Crystal, Symmetry, Case, Theory, Remark, Result
Ag3Sc2Mg2 (0001) surface, R-3m, 14.2 Å slab, r2SCAN+SOC, -, work function φ 3.70 eV
GeBi2Te4, R-3m, "magnesium-on-bismuth substitution (Mg_{Bi}), on 1 of 8 sublattice sites", r2SCAN+rVV10, -, a-axis length 4.300 Å; unit cell dimension c 41.54 Å; average nearest-neighbor distance at the 6-coordinate dopant site 3.016 Å; per-atom volume change ΔV/V0 -2.601 %
Sn3Ge4, Cm, "neutral germanium-site vacancy (V_{Ge}) (site 3 of 8), 42-site supercell", GGA-PBEsol, doubtful: it relaxed to a cell whose proportions differ from the given one's by over 8%, density of states within about 0.4 eV of the Fermi energy 0.197 states/eV per atom
V2W3N5, Cm, "Cr substituting for W (site 2 of 3), 1 in 9", r²SCAN, -, a-axis length 7.353 Å; unit cell dimension b 2.818 Å; unit cell dimension c 9.607 Å; average nearest-neighbor distance at the 6-coordinate dopant site 2.179 Å; per-atom volume change ΔV/V0 -0.833 %